hydrogen interstitial defect in amorphous In-Ga-Zn oxide of metal composition In:Ga:Zn = 2:1:2, averaged across sites by r2SCAN + transition-state theory (remark: a learned potential made the glass; not checked against measurements; in r2SCAN it would probably ionise first at some sites) -> lg(k/s⁻¹) for the lowest-barrier H jump from metal to metal at 100 °C in charge state -1 2.6, lg(k/s⁻¹) for the lowest-barrier H jump from metal to metal at 250 °C in charge state -1 5.6
O vacancy with added S near the amorphous La₂O₃/amorphous SiO₂ interface, 1.8 Å from interface 1 on the amorphous La₂O₃ side by DFT (r2SCAN) (remark: one site in one model; a metastable level in HSE06; the defect moves or rebonds away from this site; includes a wider rearrangement of the stack; an unsure charge correction; its depth differs with its charge; the same calculation in HSE06 missed its lab check) -> thermodynamic transition level ε(+4/+3) relative to the valence band maximum of amorphous La₂O₃ 2.40 eV, thermodynamic transition level ε(+2/+1) relative to the valence band maximum of amorphous La₂O₃ 2.43 eV